r2SCAN run on cubic GaNi2Sc (Fm-3m, cubic) finished: ΔE_f = -0.56 eV/atom
PBEsol run on (111)-oriented silicon strained by +2.5% and fully capped with CH3 and SiH3 groups in a 2:1 ratio finished: grafting energy (ΔE_graft) = 0.246 eV per site
RPBE run on Ni3Pd/Ni(111) (ε = +2%, T = 170 °C) finished: minimum energy change for swapping with a second-layer atom = 0.56 eV, ΔE for CO adsorption = -1.34 eV
HSE06 run on monoclinic GeS4Sn (C2/m, monoclinic) finished: calculated direct band gap = 1.94 eV
r2SCAN run on Li3AgCl4 (P-43m) finished: electronic dielectric permittivity ε_el (r2SCAN meta-GGA) = 2.66
BEEF-vdW run on K2NaTlV2O6F2 (P-3m1) finished: net magnetization = 0.00 μB/atom
r2SCAN run on cubic Dy3Ni6Si2 (Im-3m, cubic), hydrogen interstitial (remark: 4f moments left out) finished: binding energy of a single interstitial H atom = 1.02 eV, partial atomic volume of a single added H atom = -0.6 Å3, total magnetic moment of the cell with one extra H atom relative to the pristine cell = 0.00 μ_B
r2SCAN run on Rh2Si (Pnma), (210) surface finished: E_vac − E_F = 4.88 eV
Our DFT code (PBEsol) run on Pt/BaZrO3 stack at a strain of +0% with BO2 termination, Ca in the oxide's near-surface region and Ru inserted between metal and oxide finished: work of separation W_sep = 3.16 J m⁻²
r2SCAN run on YAgTe2 (P3m1) finished: ρ_calc = 5.87 g/cc, energy above the convex hull of competing phases = 20 meV per atom, energy of cohesion = 3.96 eV/atom [measured: density 6.6 g/cm³ (trigonal, CuScS2 type, X-ray)]
r2SCAN run on WB3 (P-3m1), (10-11) surface finished: γ_surf = 3.29 J m⁻²
VASP (PBEsol) run on magnesium-doped GaP (dopant concentration 5×10¹⁶/cm³, strain +0.4%) (remark: the next with an even envelope) finished: next-level splitting = 20.9 meV